First-principles data

With DFT (PBEsol), we obtain for Cu substituting for Rh in MnRhAs [P-62m] (11.1% Cu) a density of electronic states g(E) within roughly 0.4 eV on either side of the Fermi level of 0.534 states/eV per atom, a DOS spin polarization near EF of -36.98 %, a total spin moment per cell of 28.37 Bohr magnetons and a largest local magnetic moment (spin contribution) of 3.255 Bohr magnetons.
Calculations on zinc-blende GaBi with r2SCAN meta-GGA yield a density of electronic states g(E) within roughly 0.4 eV on either side of the Fermi level of 0.078 states/eV per atom.
With WC, we obtain for Al4N3P [P3m1, no. 156] a density of electronic states g(E) within roughly 0.4 eV on either side of the Fermi level of 0.074 states/eV per atom.
Calculations on Y3InP4 [Pm-3m, no. 221] with DFT (PBEsol) yield a density of electronic states g(E) within roughly 0.4 eV on either side of the Fermi level of 0.234 states/eV per atom.